r²SCAN+rVV10 gives MnRhSe₂ in #25 a mean atomic volume of 20.6 A^3/atom.

DFT (r2SCAN) gives the (011) facet of La₃Pd₅Si in #74 (terminated by a half layer of Pd over LaPd₂) an outward shift δz of outer Pd atoms with respect to mid-slab of -0.37 angstrom.

r²SCAN with HSE06 band edges predicts that the O vacancy in ZrO₂ in #137 (in the growth limit that most favours this defect) (remark: further charges may be stable) has a formation energy at the VBM for charge state +2 of -8.15 eV, a formation energy at the VBM for charge state +1 of -3.61 eV and a formation energy at the VBM for charge state 0 of 0.82 eV.

r²SCAN+rVV10 gives rock-salt LaSe in Fm-3m a closest La–Se contact distance of 3.04 angstrom.